Calculated properties

GaAl$_5$N$_6$ in Cm, No. 8, neutral Ga$_{\mathrm{i}}$, pure-element reservoirs, 36-atom supercell | LDA (remark: doubtful: it includes the strain energy of another functional's geometry) | defect formation energy 8.55 eV
HfMoAs$_2$ in Imm2, No. 44, neutral O$_{\mathrm{i}}$, pure-element reservoirs, 36-atom supercell | r²SCAN (remark: doubtful: it includes the strain energy of another functional's geometry) | defect formation energy -2.17 eV
CaO in I4/mmm, No. 139, neutral Vac$_{\mathrm{O}}$, +3% biaxial (001) strain, 32-atom supercell, O-rich conditions | vdW-DF-C09 (remark: doubtful: it includes the strain energy of another functional's geometry) | defect formation energy 7.17 eV
MgGeN2 in P3m1, neutral Ge vacancy, under +2% of biaxial strain in the (0001) plane (on the ordered crystal's own axes), 36-atom cell, from the pure elements | PBEsol | defect formation energy 6.49 eV
CoSbS in P2$_1$3, No. 198, neutral Vac$_{\mathrm{Co}}$, pure-element reservoirs, 24-atom supercell | r²SCAN | defect formation energy 2.42 eV
Ti$_2$CN in P4/mmm, No. 123, neutral Vac$_{\mathrm{Ti}}$ (next to 4 C and 2 N), pure-element reservoirs, 32-atom supercell | LAK (remark: doubtful: it includes the strain energy of another functional's geometry) | defect formation energy 5.93 eV
ordered TiS$_{1.5}$Se$_{0.5}$ in P3m1, No. 156, neutral Vac$_{\mathrm{Ti}}$ (next to 6 S), pure-element reservoirs, 24-atom supercell | r²SCAN+rVV10 (remark: doubtful: it includes the strain energy of another functional's geometry) | defect formation energy 6.07 eV
ordered Mg$_{0.25}$Zn$_{0.75}$O in Pm$\bar{3}$m, No. 221, neutral Vac$_{\mathrm{O}}$ (next to 2 Mg and 4 Zn), pure-element reservoirs, 32-atom supercell | PBEsol | defect formation energy 4.79 eV
B$_6$P$_5$N in Cm, No. 8, neutral Vac$_{\mathrm{B}}$ (site 2 of 4), pure-element reservoirs, 36-atom supercell | PBEsol | defect formation energy 3.19 eV
MnPd$_2$Li in Fm$\bar{3}$m, No. 225, neutral Vac$_{\mathrm{Li}}$, pure-element reservoirs, 32-atom supercell | PET-OMat-S (machine-learned potential) | defect formation energy 1.63 eV
InGaO$_3$ in R32, No. 155, neutral Vac$_{\mathrm{O}}$ (next to 2 Ga and 2 In), pure-element reservoirs, 40-atom supercell | MACE-MPA-0+D3(BJ) (machine-learned potential) | defect formation energy 4.04 eV
WMoS$_2$Se$_2$ in P3m1, No. 156, neutral Vac$_{\mathrm{S}}$ (site 2 of 4), pure-element reservoirs, 36-atom supercell | PBE (remark: doubtful: it includes the strain energy of another functional's geometry) | defect formation energy 2.96 eV
SrAlGe in P$\bar{6}$m2, No. 187, neutral Vac$_{\mathrm{Sr}}$, pure-element reservoirs, 24-atom supercell | PET-OMat-S (machine-learned potential) | defect formation energy 2.17 eV
2H-AlN, neutral O$_{\mathrm{i}}$, 36-atom simulation cell, Al-rich chemical potentials | PBE+D3 (remark: doubtful: it includes the strain energy of another functional's geometry) | defect formation energy 1.25 eV
NiMoP$_2$ in P6$_3$/mmc, No. 194, neutral Vac$_{\mathrm{P}}$, pure-element reservoirs, 32-atom supercell | r²SCAN | defect formation energy 2.30 eV
Ti$_3$MoSi$_8$ in Imm2, No. 44, neutral Mo$_{\mathrm{Ti}}$ (site 2 of 2), pure-element reservoirs, 36-atom supercell | PET-OMat-S (machine-learned potential) | defect formation energy 1.20 eV
TiMoN2 in P-6m2, neutral N vacancy, 36-atom cell, from the pure elements | PET-OMat-S (machine-learned potential) | defect formation energy 2.68 eV
Na$_3$Li$_3$CdBr$_8$ in C2/m, No. 12, neutral Vac$_{\mathrm{Li}}$ (site 2 of 2), pure-element reservoirs, 30-atom supercell | PW91 (remark: doubtful: it includes the strain energy of another functional's geometry) | defect formation energy 3.92 eV
TeSe in C2, No. 5, neutral Vac$_{\mathrm{Te}}$ (site 2 of 2), 36-atom simulation cell, Se-rich chemical potentials | r²SCAN (remark: doubtful: it includes the strain energy of another functional's geometry) | defect formation energy 0.75 eV
ordered Ge$_{0.875}$Si$_{0.125}$ in P3m1, No. 156, neutral F$_{\mathrm{i}}$, 32-atom simulation cell, Ge-rich chemical potentials | PBE | defect formation energy -2.03 eV
In$_7$PAs$_6$ in R3, No. 146, neutral P$_{\mathrm{In}}$ (site 2 of 3), pure-element reservoirs, 28-atom supercell | r²SCAN | defect formation energy 2.65 eV
YSc$_2$Ga$_2$N$_5$ in R$\bar{3}$m, No. 166, neutral H$_{\mathrm{i}}$, pure-element reservoirs, 30-atom supercell | LDA (remark: doubtful: it includes the strain energy of another functional's geometry) | defect formation energy 0.54 eV
YSi2 in P6/mmm, neutral C interstitial, 24-atom cell, Y-rich | PBEsol | defect formation energy 1.66 eV
fully lithiated graphite (LiC$_6$), neutral N$_{\mathrm{i}}$, 42-atom simulation cell, Li-rich chemical potentials | r²SCAN | defect formation energy 5.20 eV
InGa$_2$AlO$_6$ in R3, No. 146, neutral Vac$_{\mathrm{Ga}}$ (site 1 of 2), pure-element reservoirs, 40-atom supercell | PBE (remark: doubtful: it includes the strain energy of another functional's geometry) | defect formation energy 8.52 eV
NaLiY$_2$Se$_4$ in C2/m, No. 12, neutral Y$_{\mathrm{i}}$, pure-element reservoirs, 32-atom supercell | PBEsol | defect formation energy -0.62 eV
B1 MgO, neutral O$_{\mathrm{i}}$, 54-atom simulation cell, Mg-rich chemical potentials | r²SCAN+rVV10 | defect formation energy 8.83 eV
ordered InSe$_{0.75}$S$_{0.25}$ in P3m1, No. 156, neutral Vac$_{\mathrm{Se}}$ (site 2 of 3), pure-element reservoirs, 32-atom supercell | PET-OMAD-S+D3(BJ) (machine-learned potential) | defect formation energy 2.26 eV
zinc-blende GaAs in F-43m, neutral Ga-on-As antisite, 54-atom cell, As-rich | LDA (remark: doubtful: it includes the strain energy of another functional's geometry) | defect formation energy 2.28 eV
Mg4S2SeTe in P3m1, neutral Mg vacancy (next to 3 S and 1 Te), 32-atom cell, from the pure elements | PBE | defect formation energy 4.52 eV
tetragonal CsHF2 in I4/mcm, neutral Cs vacancy, 32-atom cell, from the pure elements | PBEsol+D3 | defect formation energy 7.32 eV
Ta$_2$NbN$_3$ in P$\bar{6}$, No. 174, neutral Vac$_{\mathrm{Ta}}$ (3-fold site), pure-element reservoirs, 36-atom supercell | r²SCAN (remark: doubtful: it includes the strain energy of another functional's geometry) | defect formation energy 5.03 eV